r2SCAN-L gives tetragonal Fe2GaTi (space group P4/mmm) (remark: doubtful: it includes the strain energy of another functional's geometry) an energy of formation of -0.23 eV per atom.
PET-OMat-S (machine-learned potential) gives trigonal C2CrMo2N2Ti (space group P-3m1) (2/2 superlattice) an energy of formation of -0.43 eV per atom.
PET-OMAD-S (machine-learned potential) gives trigonal AlHfTi6 (space group P-3m1) (2/2 superlattice) a bulk modulus of 107 GPa.
PET-MAD-S 1.6 (machine-learned potential) predicts that NbSiC2 (space group Pmc21) has an elastic Debye temperature of 627.8 K.
r2SCAN meta-GGA predicts that tetragonal AgAs2CuO2Th2 (space group P-4m2) has an energy of formation of -2.08 eV per atom.
PET-OMat-S (machine-learned potential) predicts that tetragonal AlAu2Hf4In (space group P4/mmm) (1/1 superlattice) has a shear modulus (Hill average) of 32.87 GPa, a Young's modulus (Hill average) of 89.96 GPa, a Poisson's ratio (Hill average) of 0.368, a longitudinal speed of sound in a polycrystal of 3.453 km/s, a transverse speed of sound in a polycrystal of 1.576 km/s and an elastic Debye temperature of 196.2 K.
GGA-PBEsol gives orthorhombic MnRh2Y2 (space group Immm) a net moment of 0.74 μB per atom.
HSE06 hybrid DFT predicts that NaAgCd2In2S6 (space group Pc) (2 + 2 superlattice) has an energy of formation of -0.74 eV per atom.
r2SCAN meta-GGA predicts that Ba2Ir3Pt (space group R-3m) has an energy of formation of -0.33 eV per atom.
HSE06 hybrid DFT gives monoclinic AgAuTi2 (space group P2/m) (4/4 superlattice) a volume of 17.1 Å³ per atom.
SG4 gives orthorhombic Ge3S2Se2Sn3Te2 (space group Pmn21) (2/2 superlattice) (remark: doubtful: it relaxed to a cell whose proportions differ from the given one's by over 8%) an energy of formation of -0.27 eV per atom.
r2SCAN meta-GGA predicts that CdZn5Se3S3 (space group R3) (1 + 1 superlattice) has a mean electron mass of 0.16 electron masses.
r2SCAN meta-GGA gives PtGeO (space group Pca21) a mean electron mass of 0.28 electron masses.
r2SCAN meta-GGA gives orthorhombic Co2IrW (space group Amm2) a net moment of 0.45 μB per atom.
GGA-PBEsol gives tetragonal CePtSi (space group I41md) a density of states within about 0.4 eV of the Fermi level of 2.665 states/eV per atom.
PET-MAD-S 1.6 (machine-learned potential) gives La2Y2GePTe2 (space group Cmmm) (1 + 1 superlattice) a bulk modulus of 59 GPa.
SOGGA gives orthorhombic BaCo2Fe2P4Sr (space group C222) (2/2 superlattice) an energy of formation of -0.93 eV per atom.
HSE06 hybrid DFT predicts that orthorhombic CCoIrMgRu (space group Pmmm) (3/3 superlattice) has a computed band gap of 0.00 eV.
PET-MAD-S 1.6+D3(BJ) (machine-learned potential) predicts that trigonal At4BaSr (space group P-3m1) (1/1 superlattice) has a shear modulus (Hill average) of 4.71 GPa, a Young's modulus (Hill average) of 12.35 GPa, an elastic constant C11 of 17.41 GPa, an elastic constant C12 of 6.27 GPa, an elastic constant C13 of 8.71 GPa and an elastic constant C33 of 15.69 GPa.
PET-OMat-S (machine-learned potential) predicts that trigonal Cu3Ga2Hf2Ni (space group P3m1) has a volume of 15.0 Å³ per atom.
TASK predicts that orthorhombic IrPt5W2 (space group Amm2) has a density of states within about 0.4 eV of the Fermi level of 0.570 states/eV per atom.
r2SCAN meta-GGA predicts that orthorhombic B2TiV (space group Pmc21) (1/1 superlattice) has an energy of formation of -0.89 eV per atom.
GGA-PBEsol gives tetragonal GeO4Ti (space group P-421m) (2/2 superlattice) a volume of 10.0 Å³ per atom.
HSE06 hybrid DFT gives cubic GeLiLuPd (space group F-43m) a volume of 16.5 Å³ per atom.